First-principles data

* In5GaAl4P6Sb4 [Cm]: r2SCAN meta-GGA mean distance from In to its 4 nearest neighbours 2.632 Å, mean distance from Ga to its 4 nearest neighbours 2.521 Å
* In3Ga5Al2P6As4 [C2]: HSE06 hybrid DFT mean distance from In to its 4 nearest neighbours 2.542 Å, mean distance from Ga to its 4 nearest neighbours 2.413 Å
* copper indium gallium telluride Cu2InGa3Te8 [F222]: r2SCAN meta-GGA mean distance from In to its 4 nearest neighbours 2.775 Å
* Cu2In3GaTe8 [F222]: r2SCAN meta-GGA mean distance from In to its 4 nearest neighbours 2.797 Å
* InGa3As2Sb2 [Fmm2]: DFT (PBEsol) mean distance from In to its 4 nearest neighbours 2.710 Å
* Ag2In2SeTe3 [C2]: r2SCAN meta-GGA mean distance from In to its 4 nearest neighbours 2.768 Å
* In3BiSSeTe4 [Cm]: r2SCAN+D3(BJ) mean distance from In to its 4 nearest neighbours 2.825 Å, mean distance from Bi to its 4 nearest neighbours 3.026 Å
* In5As2Sb3 [Cm]: r2SCAN meta-GGA mean distance from In to its 4 nearest neighbours 2.764 Å
* In2GaAl2B3P8 [P222]: r2SCAN meta-GGA mean distance from In to its 4 nearest neighbours 2.462 Å
* In5GaSe6 [Cm]: HSE06+D3 mean distance from In to its 4 nearest neighbours 2.665 Å
* InAl2N3 [Cm]: DFT (PBEsol) mean distance from In to its 4 nearest neighbours 2.106 Å
* Al3In2GaSe6 [Cm]: HSE06+D3 mean distance from In to its 4 nearest neighbours 2.657 Å, mean distance from Al to its 4 nearest neighbours 2.474 Å
* InGa3Al2As2Sb4 [P1]: r2SCAN meta-GGA mean distance from In to its 4 nearest neighbours 2.735 Å
* In3Ga3Al2P2As6 [C2]: r2SCAN meta-GGA mean distance from In to its 4 nearest neighbours 2.605 Å, mean distance from Ga to its 4 nearest neighbours 2.447 Å
* In3Ga3P2As4 [Pm]: r2SCAN meta-GGA mean distance from In to its 4 nearest neighbours 2.590 Å, mean distance from Ga to its 4 nearest neighbours 2.452 Å
* Al5InGa2Te2Se6 [Pm]: rev-vdW-DF2 mean distance from In to its 4 nearest neighbours 2.762 Å, mean distance from Al to its 4 nearest neighbours 2.533 Å